DFT results

Q: What does DFT-PBEsol give for Nb-site Re in WNbS₄ [#187] (1 in every 4 substituted)?
A: The density of states within about 0.4 eV of the Fermi level is 0.189 states/eV per atom.

Q: What does DFT-HSE06 give for the (112̄0) Ga₃AlP₃Sb surface [#160] (film thickness 9.9 Å)?
A: The computed smallest direct gap is 1.540 eV.

Task: estimate the MACE-MPA-0 (machine-learned potential) result for Co2Ni3Al5 [C2/m].
Answer: shear modulus (Hill average) 81.31 GPa, Young's modulus (Hill average) 211.3 GPa, Poisson's ratio (Hill average) 0.299, longitudinal speed of sound in a polycrystal 6.876 km/s, transverse speed of sound in a polycrystal 3.679 km/s and elastic Debye temperature 536.5 K

Task: estimate the DFT-HSE06 result for the (010) Cs₂GeSeTe surface [#11] (film thickness 8.8 Å) (remark: doubtful: it includes the strain energy of another functional's geometry).
Answer: surface energy 0.1 J/m2

Task: estimate the DFT-r2SCAN result for the (010) ScNbP surface [#62] (film thickness 7.1 Å).
Answer: density of states within about 0.2 eV of the Fermi level 0.761 states/eV per atom

Task: estimate the DFT (LDA) result for LaPdNiSb₂ [#129] (remark: doubtful: it includes the strain energy of another functional's geometry).
Answer: formation energy -0.8 eV/atom

Task: estimate the DFT-r2SCAN result for Pd-site Au (site 2 of 2) in Pd₂NiAg₃Sn₂ [#6] (1 in every 8 substituted).
Answer: density of states within about 0.4 eV of the Fermi level 0.451 states/eV per atom

Q: What does DFT-r2SCAN give for Zn₃Ga₂Ge₃N₈ [#81]?
A: The lattice constant a is 4.533 Å and the lattice constant c is 8.855 Å.

Task: estimate the DFT (LDA) result for Sn₃Bi₆SbAs₂ [#12] (remark: doubtful: it includes the strain energy of another functional's geometry).
Answer: energy of mixing from SnBi2Sb and SnBi2As in the R-3m structure 4.134 meV/atom

Task: estimate the DFT-r2SCAN result for Sr₈ZnAg [#65].
Answer: transverse speed of sound in a polycrystal 1.723 km/s and elastic Debye temperature 160.4 K

Task: estimate the HSE12 result for the (100) BeZn₂Te₃ surface [#44] (film thickness 4.2 Å).
Answer: electron affinity 2.5 eV

Task: estimate the AM05 result for Ga-site Pb in Na₅GaGe₂ [#11] (1 in every 4 substituted) (remark: doubtful: it includes the strain energy of another functional's geometry).
Answer: substitution energy 0.9 eV

Q: What does DFT-r2SCAN give for CdZn₂Te₃ [#156]?
A: The lattice constant a is 4.417 Å and the lattice constant c is 21.81 Å.

Task: estimate the DFT-HSE06 result for a thin (001)-oriented layer of Ni₃GeSi₂ (~8 Å slab cut parallel to the {101} planes of the tetragonal parent structure) (remark: doubtful).
Answer: work function 4.7 eV

Task: estimate the GW (G0W0 from r2SCAN) result for Cu3PS4 [Pmn21].
Answer: computed widest gap near the Fermi level 1.851 eV and computed gap between filled and empty levels 1.851 eV

Task: estimate the DFT-HSE06 result for a neutral vacant La site (7-fold site) in La₅Sn₃Br [#193] (36 atoms per supercell).
Answer: density of states within about 0.4 eV of the Fermi level 0.566 states/eV per atom